Computed values

| compound | space group | theory | remark | result |
|---|---|---|---|---|
| Hf4Ru5Ga | #123 | DFT-PBEsol | - | E_form -0.70 eV per atom |
| Hf4NbMoN6 | Amm2 | LAK | - | theoretical energy gap 0.00 eV |
| KAg2PCl6 | #146 | hybrid DFT (HSE06) | - | theoretical energy gap 3.93 eV |
| CdPbPSb | I212121 | PET-OMat-S (machine-learned potential) | without LO-TO splitting | maximum zone-center phonon frequency (no LO-TO splitting) 254 1/cm |